Calculated properties

Q: What does N12 give for the point defect Ni_Zn (site 1 of 2) in MgCd3Zn2O6 (Cm, no. 8) (1-in-4 replacement)?
A: The net magnetic moment of the simulation cell (spin only) is 2.042 μB and the maximum spin magnetic moment on a single atom is 1.480 μB.

Q: What does PBEsol give for the point defect S_F in BaMgBiF (P4/nmm, no. 129) (1-in-8 replacement) (remark: doubtful)?
A: The net magnetic moment of the simulation cell (spin only) is 0.950 μB.

Task: estimate the r²SCAN+rVV10 result for the point defect Hg_Li in Na2Li2RuO4 (C2/m, no. 12) (1-in-6 replacement) (remark: not the ground state).
Answer: net magnetic moment of the simulation cell (spin only) 7 μB and maximum spin magnetic moment on a single atom 1.392 μB

Q: What does r²SCAN give for the point defect Li_Sc in zircon-type scandium orthovanadate (I4_1/amd, no. 141) (1-in-6 replacement) (remark: doubtful)?
A: The net magnetic moment of the simulation cell (spin only) is 0.453 μB and the maximum spin magnetic moment on a single atom is 0.192 μB.

Q: What does r²SCAN+rVV10 give for the point defect Fe_Ga (site 2 of 2) in Sc3Ga2Al3N8 (P3m1, no. 156) (1-in-6 replacement)?
A: The net magnetic moment of the simulation cell (spin only) is 5 μB and the maximum spin magnetic moment on a single atom is 3.778 μB.

Task: estimate the r²SCAN+D3(BJ) result for the point defect Ta_Nb (site 2 of 2) in SnNb2MoS8 (P3m1, no. 156) (1-in-6 replacement) (remark: doubtful).
Answer: net magnetic moment of the simulation cell (spin only) 4.449 μB

Q: What does LDA give for the point defect In_Pb in rhombohedral tetracesium lead hexabromide (1-in-4 replacement)?
A: The net magnetic moment of the simulation cell (spin only) is 1 μB and the maximum spin magnetic moment on a single atom is 0.488 μB.

Task: estimate the LDA+U result for Be substituting for Fe in rhombohedral BiFeO3 (R3c) (1 in 8).
Answer: net magnetic moment of the simulation cell (spin only) 4.001 μB and maximum spin magnetic moment on a single atom 4.119 μB

Task: estimate the HSE06 result for the point defect In_Sn (next to 4 Ge) in ordered Sn0.3125Ge0.4375Si0.25 (P3m1, no. 156) (1-in-15 replacement) (remark: doubtful).
Answer: net magnetic moment of the simulation cell (spin only) 0.000 μB and maximum spin magnetic moment on a single atom 0.000 μB

Task: estimate the WC result for the point defect Zr_Lu (site 3 of 4) in Sr3Lu4O9 (R3, no. 146) (1-in-8 replacement) (remark: doubtful).
Answer: net magnetic moment of the simulation cell (spin only) 0.000 μB and maximum spin magnetic moment on a single atom 0.000 μB

Task: estimate the N12 result for Ir substituting for Sr in cubic SrTiO3 (Pm-3m) (1 in 8) (remark: doubtful: the cell's symmetry or starting geometry may have kept it from a lower structure).
Answer: net magnetic moment of the simulation cell (spin only) 3 μB and maximum spin magnetic moment on a single atom 2.275 μB

Task: estimate the WC result for the neutral point defect Vac_Ge (site 1 of 2) in Ge2Si5 (I-4m2, no. 119) (70-atom supercell).
Answer: net magnetic moment of the simulation cell (spin only) 0.001 μB and maximum spin magnetic moment on a single atom 0.000 μB

Q: What does optB86b-vdW give for the point defect Mg_Si (site 3 of 3) in open-framework elemental silicon (Si24) (Cmcm, no. 63) (1-in-60 replacement) (remark: doubtful: the moment doesn't fit the electron count, so bands are partly filled on this k-mesh)?
A: The net magnetic moment of the simulation cell (spin only) is 0.524 μB and the maximum spin magnetic moment on a single atom is 0.053 μB.

Q: What does PBEsol+U give for Fe substituting for Li in Li2O (Fm-3m) (1 in 32)?
A: The net magnetic moment of the simulation cell (spin only) is 3 μB and the maximum spin magnetic moment on a single atom is 2.747 μB.

Task: estimate the r²SCAN result for the point defect B_C in PbCO2Cl (C2/m, no. 12) (1-in-8 replacement).
Answer: net magnetic moment of the simulation cell (spin only) 1 μB and maximum spin magnetic moment on a single atom 0.115 μB

Task: estimate the PBEsol result for the point defect Lu_Er in elpasolite Rb2NaErF6 (1-in-4 replacement).
Answer: net magnetic moment of the simulation cell (spin only) 9 μB and maximum spin magnetic moment on a single atom 2.895 μB

Q: What does r²SCAN+D3(BJ) give for the point defect Cl_O in AgNCO (Cmcm, no. 63) (doped with 8.33% chlorine) (remark: doubtful: the moment doesn't fit the electron count, so bands are partly filled on this k-mesh)?
A: The net magnetic moment of the simulation cell (spin only) is 0.703 μB and the maximum spin magnetic moment on a single atom is 0.116 μB.

Q: What does r²SCAN give for the neutral point defect Vac_K in ordered Cs1.5K0.5S (P-4m2, no. 115) (24-atom supercell)?
A: The net magnetic moment of the simulation cell (spin only) is 1 μB and the maximum spin magnetic moment on a single atom is 0.168 μB.

Task: estimate the PBEsol+SOC result for the point defect Co_Be in B3 beryllium monosulfide (1-in-27 replacement).
Answer: net magnetic moment of the simulation cell (spin only) 2.998 μB, maximum spin magnetic moment on a single atom 2.148 μB and largest magnitude of the atomic orbital moment μL 0.139 μB

Q: What does LDA give for Ir substituting for Ti in TiO2-II (Pbcn) (1 in 8)?
A: The net magnetic moment of the simulation cell (spin only) is 1 μB and the maximum spin magnetic moment on a single atom is 0.523 μB.

Q: What does PBEsol give for Ni substituting for Cd in cinnabar-type CdTe (P3121) (1 in 12) (remark: doubtful: the moment doesn't fit the electron count, so bands are partly filled on this k-mesh)?
A: The net magnetic moment of the simulation cell (spin only) is 1.111 μB and the maximum spin magnetic moment on a single atom is 0.658 μB.

Task: estimate the PBEsol result for the point defect Bi_Pt in a sheet of HfSnPtS6 (1-in-4 replacement) (remark: doubtful).
Answer: net magnetic moment of the simulation cell (spin only) 0.500 μB and maximum spin magnetic moment on a single atom 0.046 μB

Task: estimate the r²SCAN result for the neutral point defect Co_i in BaOsCoO6 (P312, no. 149) (27-atom supercell).
Answer: net magnetic moment of the simulation cell (spin only) 0.000 μB and maximum spin magnetic moment on a single atom 0.026 μB

Task: estimate the PBEsol result for the point defect Sb_Te in Ag2Al2Se3Te (C2, no. 5) (1-in-4 replacement).
Answer: net magnetic moment of the simulation cell (spin only) 0.999 μB and maximum spin magnetic moment on a single atom 0.202 μB

Task: estimate the PBEsol result for a neutral As vacancy (8-fold site) in CsMg4As3 (P4/mmm) (32-atom cell) (remark: doubtful: the moment doesn't fit the electron count, so bands are partly filled on this k-mesh).
Answer: net magnetic moment of the simulation cell (spin only) 0.853 μB and maximum spin magnetic moment on a single atom 0.019 μB

Task: estimate the r²SCAN result for the point defect Gd_Bi in bismuth oxyselenide (Bi2O2Se) (I4/mmm, no. 139) (1-in-10 replacement).
Answer: net magnetic moment of the simulation cell (spin only) 7 μB and maximum spin magnetic moment on a single atom 6.760 μB

Q: What does BEEF-vdW give for the point defect Cd_Mn (site 2 of 2) in CaMn2SnO6 (R3, no. 146) (1-in-8 replacement)?
A: The net magnetic moment of the simulation cell (spin only) is 27 μB and the maximum spin magnetic moment on a single atom is 4.386 μB.

Q: What does r²SCAN+D3(BJ) give for Pt substituting for S in β-SO3 (P21/c) (12.5% Pt)?
A: The net magnetic moment of the simulation cell (spin only) is 2 μB and the maximum spin magnetic moment on a single atom is 0.553 μB.

Task: estimate the HSE03 result for the point defect As_Se (next to 2 Cd and 4 Mg) in Mg2Cd4S3Se3 (P2/m, no. 10) (1-in-6 replacement) (remark: doubtful).
Answer: net magnetic moment of the simulation cell (spin only) 0.001 μB and maximum spin magnetic moment on a single atom 0.001 μB

Q: What does PBEsol give for the point defect I_Se (2-fold site) in a sheet of GaSe2 (1-in-48 replacement)?
A: The net magnetic moment of the simulation cell (spin only) is 1 μB and the maximum spin magnetic moment on a single atom is 0.178 μB.

Task: estimate the PBEsol result for the point defect Pd_Ag (site 4 of 4) in Ag4CdGe2S7 (Cc, no. 9) (1-in-8 replacement) (remark: doubtful).
Answer: net magnetic moment of the simulation cell (spin only) 0.107 μB and maximum spin magnetic moment on a single atom 0.038 μB

Task: estimate the BEEF-vdW result for a neutral Fe vacancy (site 1 of 4) in Fe13Co3 (P4/mmm) (32-atom cell) (remark: doubtful).
Answer: net magnetic moment of the simulation cell (spin only) 73.68 μB